First-principles data

compound	space group	system	method	remark	result
MgSc2VO6	P1	neutral O vacancy (site 1 of 6), 30-atom cell	optPBE-vdW	doubtful	calculated maximum gap around the Fermi energy 1.859 eV
K3SiTe3	C2/m	-	DD-RSH-CAM	-	calculated maximum gap around the Fermi energy 3.277 eV; calculated energy gap between occupied and unoccupied states 3.277 eV
palmierite-type Ba3Nb2O8	-	Ta_Nb, 1-in-4 replacement	rVV10	-	calculated maximum gap around the Fermi energy 4.463 eV; calculated energy gap between occupied and unoccupied states 4.463 eV
BeZn2STe2	P63mc	Se substituting for S, 1 in 8	r2SCAN	-	calculated maximum gap around the Fermi energy 1.044 eV; calculated energy gap between occupied and unoccupied states 1.044 eV